With LAK, we obtain for hexagonal tantalum rhenium silicide (TaReSi) in P-62m (geometry optimized at the r²SCAN level) a mean Fermi velocity of 3.07 ×10⁵ m/s.
Calculations on LiPdGa2 in Fm-3m (r2SCAN structure) with LAK yield a mean Fermi velocity of 12.1 ×10⁵ m/s.
Calculations on Y2Ir3Si5 in Ibam (r2SCAN structure, axes c < a < b) with HSE06 yield a mean Fermi velocity of 4.39 ×10⁵ m/s.
With r2SCAN, we obtain for orthorhombic calcium silver silicide (Ca2AgSi3) in Fmmm (r²SCAN geometry, a < b < c setting) a mean Fermi velocity of 5.09 ×10⁵ m/s.